First-principles data

Zinc replacing cadmium (Zn_Cd) in wurtzite-stannite Cu2CdSiS4 (1 in 4) was studied in r2SCAN, where its a equals 7.533 Å, its b lattice parameter equals 6.436 Å, its unit-cell edge length c equals 6.208 Å, its average nearest-neighbor distance at the 4-coordinate dopant site equals 2.375 Å and its per-atom volume change ΔV/V0 equals -1.560 %. Mo substituting for Cr (6-fold site) in Cr3GaC2 in P63/mmc (1 in 24) was studied in PBEsol, where its a equals 2.873 Å, its unit-cell edge length c equals 17.04 Å, its average nearest-neighbor distance at the 6-coordinate dopant site equals 2.110 Å and its per-atom volume change ΔV/V0 equals 1.137 %.